Computed values

formula; system; theory; remark; result
β-Si3N4(0001) with 6.0 NH2 and 6.0 NH per nm²; etch step (*N)2(*NH)SiCl + HCl(g) + H2O(g) → (*N)(*NH)SiCl2 + *NH + H2O(g) (HCl breaking the Si-N back bond (to *N), with H2O as the proton's relay), 1.50 nm² cell; RPBE//r²SCAN+rVV10; "r2SCAN+rVV10 missed its lab check on barriers; a higher saddle may lie on the way"; "barrier height relative to the separated reactants 2.34 eV; reverse activation barrier measured from an intermediate state 0.29 eV"
low-density non-crystalline SiO2; reaction Si-O + H2 → Si-H + H-O of one molecule with one Si-O bond, at one 1.63 Å bond picked for a low transition state, with the attacked Si bonded to 4 O, and the leaving O to 2 Si at an angle of 125° to the bond; PBE0-D3(BJ) on r²SCAN+rVV10 geometries; "barely checked against measurements; the glass is a bond-switching model; probably about 0.2 eV too low, to judge by coupled cluster on molecules"; "transition-state energy relative to the gas-phase molecule and pristine glass 1.94 eV; transition-state energy above the molecule's lowest state beside the bond 2.06 eV"
InGaZnO4 glass; reaction In-O + NH3 → In-NH2 + H-O of one molecule with one In-O bond, at one 2.27 Å bond picked for a low product, with the attacked In bonded to 5 O, and the leaving O to 1 Ga, 2 Zn and 1 In at angles of 90°, 95° and 118° to the bond; rev-vdW-DF2 on r²SCAN+rVV10 geometries; "barely checked against measurements; a learned potential made the glass; other bonds change too; probably about 0.2 eV too low, to judge by coupled cluster on molecules; the search is unsure in glasses with a metal; the attacked bond doesn't fully break; includes a lasting rearrangement of the glass"; transition-state energy relative to the gas-phase molecule and pristine glass 2.02 eV
amorphous GeSe; reaction Ge-Se + NH3 → Ge-NH2 + H-Se of one molecule with one Ge-Se bond, mean over 3 typical bonds; rev-vdW-DF2 on r²SCAN+rVV10 geometries; "barely checked against measurements; a learned potential made the glass; probably about 0.2 eV too low, to judge by coupled cluster on molecules; many such bonds gave no path; at some sites the attacked bond doesn't fully break; a higher saddle may lie on the way; at some sites a higher saddle may lie on the way"; transition-state energy relative to the gas-phase molecule and pristine glass 1.60 eV
porous low-k organosilicate glass (SiCOH) with two methyl groups per three Si atoms (simulated as Si27C18O45H54); reaction Si-O + CH3OH → Si-OCH3 + H-O of one molecule with one Si-O bond, at one 1.61 Å bond picked for a low transition state, with the attacked Si bonded to 4 O, and the leaving O to 2 Si at an angle of 148° to the bond; r²SCAN on r²SCAN+rVV10 geometries; "barely checked against measurements; the glass is a bond-switching model; probably about 0.2 eV too low, to judge by coupled cluster on molecules"; "transition-state energy relative to the gas-phase molecule and pristine glass 1.02 eV; transition-state energy above the molecule's lowest state beside the bond 1.10 eV"